DFT results

Q: What does vdW-DF3-opt1 give for the (100) Cs2PbCl2Br2 surface in I4/mmm (14.0 Å film) (remark: doubtful: it includes the strain energy of another functional's geometry)?
A: The surface energy is 0.2 J/m2.

Task: estimate the r2SCAN result for Ag3Cu4 in P1.
Answer: lattice constant a 2.778 Å, lattice constant b 5.566 Å and lattice constant c 6.792 Å

Task: estimate the r2SCAN result for a neutral Hf self-interstitial (Hf_i) in HfWTi2O8 in C2 (36-atom cell).
Answer: density of states within about 0.4 eV of the Fermi level 0.239 states/eV per atom, spin polarisation near the Fermi level 56.27 %, net spin moment of the cell 3.976 μB and largest spin moment on one atom 0.588 μB

Task: estimate the v2-sregTM result for the (010) plutonium surface in Fddd (9.7 Å film).
Answer: computed band gap 0.0 eV
Experiment gives bulk Pu (γ, orthorhombic, Fddd) a band gap of 0 eV (metallic, no gap).

Task: estimate the r2SCAN result for As substituting for Si in FeSi in Pm-3m (1 in 16).
Answer: substitution energy 2.5 eV

Task: estimate the SevenNet-l3i5 (machine-learned potential) result for Au substituting for Fe (next to 4 Fe and 4 Ga) in D03 Fe3Ga in Fm-3m (1 in 24).
Answer: substitution energy 0.9 eV

Task: estimate the r2SCAN+rVV10 result for the (10-10) ZnIr2Sn2 surface in P-3m1 (11.3 Å film) (remark: doubtful).
Answer: work function 4.7 eV

Q: What does r2SCAN give for Cs-site Ba (BaCs) (8-fold site) in Cs2Te3 in Cmc2_1 (12.5% Ba)?
A: The lattice constant a is 8.879 Å, the lattice constant b is 11.78 Å, the lattice constant c is 8.649 Å, the mean distance from the doped site to its 8 nearest neighbours is 3.716 Å and the change in volume per atom is -4.002 %.

Task: estimate the HSE06 result for the (001) Cs2PaF7 surface in C2/c (3.5 Å film).
Answer: computed smallest direct gap 6.754 eV

Task: estimate the rev-vdW-DF2 result for C substituting for N (site 2 of 4) in In2AlN3 in R3 (1 in 24).
Answer: net spin moment of the cell 1 μB and largest spin moment on one atom 0.211 μB

Q: What does r2SCAN give for MgMnBi2S4Cl2 in C2/m (remark: not the ground state)?
A: The formation energy is -1.1 eV/atom.

Q: What does r2SCAN give for TaW in P-1?
A: The lattice constant a is 5.364 Å, the lattice constant b is 5.594 Å and the lattice constant c is 9.511 Å.

Task: estimate the HSE06 result for the (110) Sc3CoZn2 surface in P4/mmm (6.8 Å film) (remark: doubtful: it includes the strain energy of another functional's geometry).
Answer: surface energy 1.6 J/m2

Q: What does B1WC give for BaSrSnGeN4 in I-4?
A: The volume is 16 Å³/atom.

Q: What does HSE06 give for the (100) AgCuHgSiS4 surface in I-4 (8.3 Å film)?
A: The ionization potential is 6.2 eV.

Q: What does HSE06 give for a (001) slab of Ta3Mo (about 11 Å thick ({332} on the underlying cubic axes), with Hf for the outermost Ta)?
A: The work function is 3.5 eV.

Q: What does LDA give for the (101) δ′-dititanium nitride surface in I4_1/amd (11.2 Å film)?
A: The density of states within about 0.2 eV of the Fermi level is 0.772 states/eV per atom.

Task: estimate the r2SCAN result for the (110) Mg2La3Ag surface in P4/mmm (11.0 Å film).
Answer: density of states within about 0.2 eV of the Fermi level 1.069 states/eV per atom

Task: estimate the HISS+SOC result for the (100) surface of Li2BaGeO4 in I-42m (8.1 Å film).
Answer: ionization potential 7.6 eV

Task: estimate the PBEsol result for the (110) Ir8In surface in I4/mmm (11.6 Å film).
Answer: surface energy 3.3 J/m2

Q: What does PBEsol+DMFT give for A15 Nb3Pt?
A: The largest lasting moment of a d shell in the paramagnet is 0.137 μB and the largest instantaneous moment of a d shell is 1.737 μB.

Task: estimate the SevenNet-l3i5 (machine-learned potential) result for Mn2VCo4Ga in Amm2 (remark: doubtful: it relaxed to a cell whose proportions differ from the given one's by over 8%).
Answer: volume 12 Å³/atom

Task: estimate the PBEsol result for a neutral missing Hf atom (VHf) (site 2 of 5) in Hf12In3Ga in P4/mmm (32-atom cell).
Answer: density of states within about 0.4 eV of the Fermi level 0.829 states/eV per atom

Q: What does PBEsol give for the (101) yttrium tetraboride surface in P4/mbm (6.9 Å film)?
A: The surface energy is 2.5 J/m2.